{"formula": "V2Ru3", "sg": "I4/mmm", "xc": "r2SCAN", "ρ_0λ along c [10⁻¹⁶ Ω m²]": 25.58}
{"formula": "CsCl-type IrAl", "case": "biaxially strained by +2.25% in the (110) plane", "xc": "PBEsol", "frequency of the lowest Γ-point optical mode (negative values denote imaginary frequencies) [cm^-1]": 240.8}
{"formula": "ordered K0.75Rb0.25F", "sg": "Cmmm", "xc": "r2SCAN+D4", "frequency of the lowest Γ-point optical mode (negative values denote imaginary frequencies) [cm^-1]": 71.99, "average high-frequency dielectric constant": 1.970, "zero-frequency electronic refractive index (directional average)": 1.403}
{"formula": "KVCl6", "sg": "R-3", "xc": "r2SCAN", "E_f [eV per atom]": -1.46}
{"formula": "ZrW2S2Se4", "sg": "P-3m1", "xc": "optB88-vdW", "DOS within ~0.2 eV of E_F [states/eV per atom]": 0.371, "G_H [GPa]": 27.36, "modulus of elasticity (Hill average) [GPa]": 66.86, "C11 [GPa]": 126.5, "C12 [GPa]": 20.24, "C13 [GPa]": 16.46}
{"formula": "ScAu5", "sg": "F-43m", "xc": "HSE06", "frequency of the lowest Γ-point optical mode (negative values denote imaginary frequencies) [cm^-1]": -34.39}
{"formula": "ordered Li3As0.5P0.5", "sg": "P-6m2", "case": "superlattice, 1/1 stacking", "xc": "PBEsol", "remark": "doubtful", "average lattice thermal conductivity at room temperature [W/(m·K)]": 2.654, "in-plane (⊥ c) lattice thermal conductivity at room temperature [W/(m·K)]": 2.784, "κ_L,c(300 K) [W/(m·K)]": 2.395, "mean phonon thermal conductivity κ_ph at room temperature, excluding phonon-isotope scattering [W/(m·K)]": 2.668}
{"formula": "RbLiZnSe2", "sg": "I-4m2", "xc": "HSE06", "computed smallest direct gap [eV]": 2.937}
{"formula": "Cd3ZnS3Te", "sg": "P3m1", "case": "+3% biaxial strain in the (0001) plane, other dimensions held", "xc": "HSE06", "computed E_g [eV]": 0.67}
{"formula": "TiAgSn", "sg": "P63/mmc", "xc": "PBEsol", "V/N [Å³ per atom]": 18.4}
{"formula": "SiAsH", "sg": "P3m1", "xc": "rev-vdW-DF2", "V/N [Å³ per atom]": 19.5}
{"formula": "Au2Ga2S3Se", "sg": "C2", "case": "at the lattice parameters of Ag2Ga2S3Se", "xc": "HISS", "frequency of the lowest Γ-point optical mode (negative values denote imaginary frequencies) [cm^-1]": -26.31}
{"formula": "BaAl2PtAu", "sg": "I4mm", "xc": "HSE06", "frequency of the lowest Γ-point optical mode (negative values denote imaginary frequencies) [cm^-1]": 74.85}
{"formula": "InAl2N3", "sg": "I-4m2", "case": "-1.5% uniaxial strain parallel to [110]", "xc": "r2SCAN", "a [Å]": 3.211, "cell length c [Å]": 13.87, "mass density [g/cc]": 4.898, "mean nearest-neighbour (NN) spacing [Å]": 1.942, "smallest first-neighbour distance of aluminum [Å]": 1.901, "distance from aluminum to the furthest atom in its first coordination sphere [Å]": 1.915}
{"formula": "Ga2S2Se", "sg": "I41md", "xc": "PBEsol", "remark": "without LO-TO splitting", "highest-frequency Γ mode without LO–TO splitting [cm^-1]": 384}
{"formula": "Ag3Au2Sn", "sg": "C2", "xc": "MACE-MPA-0 (machine-learned potential)", "v_t (polycrystal) [km s⁻¹]": 1.216, "Debye temperature from elastic wave velocities [K]": 153.7}
{"formula": "Au3NbSe2Te2", "sg": "Cmm2", "case": "on the lattice of Ag3NbSe2Te2", "xc": "r2SCAN", "computed smallest direct gap [eV]": 1.447}
{"formula": "Cs2VMnF6", "sg": "Fm-3m", "xc": "r2SCAN", "V/N [Å³ per atom]": 15.8}
{"formula": "SbInO3", "sg": "R3c", "xc": "HSE06", "remark": "doubtful: this method may have relaxed the cell to another structure than the given one", "E_f [eV per atom]": -1.43}
{"formula": "Hg4SSeTe2", "sg": "I-42m", "case": "-2.4% uniaxial strain along [110]", "xc": "PBEsol", "remark": "without LO-TO splitting", "highest-frequency Γ mode without LO–TO splitting [cm^-1]": 239}
{"formula": "wurtzite beryllium telluride", "sg": "P63mc", "xc": "GLLB-SC", "computed smallest direct gap [eV]": 3.989, "measured": "BeTe (F-43m): smallest direct gap 4.2 eV"}
{"formula": "ZnSiAs2 (zinc silicon arsenide)", "sg": "R3m", "case": "under 4.5 GPa", "xc": "PBEsol", "remark": "without LO-TO splitting", "highest-frequency Γ mode without LO–TO splitting [cm^-1]": 449}
{"formula": "CoNi2IrAl4", "sg": "Pmmm", "xc": "HSE06", "frequency of the lowest Γ-point optical mode (negative values denote imaginary frequencies) [cm^-1]": 130.5}
{"formula": "PbCdSe2", "sg": "P-4m2", "xc": "CAM-B3LYP", "computed smallest direct gap [eV]": 3.947}